Crystal & Space group & Case & Method & Remark & Result \\
\hline
monoclinic ScGe & P2$_{1}$/m, monoclinic & - & DFT-PBEsol & - & bulk modulus 98 GPa \\
triclinic Nb$_{2}$Ta$_{4}$HfC$_{7}$ & P-1, triclinic & neutral Hf$_{Nb}$ defect, supercell size: 28 atoms & MGGAC & - & density of states within about 0.4 eV of the Fermi level 0.271 states/eV per atom \\
tetragonal Nb$_{4}$Ta$_{3}$(1 1 0) surface & I4/mmm, tetragonal & t$_{film}$ = 11.6 Å & DFT-HSE06 & doubtful & density of states within about 0.2 eV of the Fermi level 1.133 states/eV per atom \\
trigonal W$_{9}$Nb$_{3}$S$_{17}$ClTe$_{6}$ & P31m, trigonal & - & HSE06+D3(BJ) & - & density of states within about 0.4 eV of the Fermi level 0.177 states/eV per atom \\
VMoO5 & P4/n & Lu substituting for Mo, 1 in 4 & DFT-PBEsol & - & lattice constant a 6.653 Å; lattice constant c 4.373 Å; mean distance from the doped site to its 4 nearest neighbours 2.061 Å; change in volume per atom 0.921 % \\
trigonal VHf$_{2}$Ba$_{3}$O$_{9}$ & P-3m1, trigonal & neutral Vac$_{O}$ defect (next to 2 Hf), supercell size: 30 atoms & HISS & - & net spin moment of the cell 4 μB; largest spin moment on one atom 1.617 μB \\
cubic ordered Zr$_{0.5}$Ti$_{0.5}$Zn$_{2}$ & F-43m, cubic & Li$_{Zn}$ defect, 1-in-16 replacement & DFT-PBEsol & doubtful & net spin moment of the cell 8.611 μB \\
GaAl3P4 & Pmm2 & under -0.75% of biaxial strain in the (100) plane ({110} on the underlying cubic axes) & EV93 & - & median energy of the optical transitions 5.016 eV \\
GaAl4N5 & I-4 & (100) surface, 3.5 Å film & PBEsol+D3(BJ) & doubtful: it includes the strain energy of another functional's geometry & surface energy 4.2 J/m2 \\
hexagonal Sn$_{2}$Pd$_{6}$Sc & P-62m, hexagonal & - & SCAN+rVV10 & doubtful: it includes the strain energy of another functional's geometry & energy of formation -0.6 eV/atom \\
hexagonal Ga$_{3}$FeNb$_{2}$ & P6$_{3}$/mmc, hexagonal & - & DFT-r2SCAN & - & net moment 0.4 μB/atom \\
triclinic YAsS$_{4}$ & P-1, triclinic & 2D slab, 2 ML & HSE06+D3 & - & calculated band gap 2.7 eV \\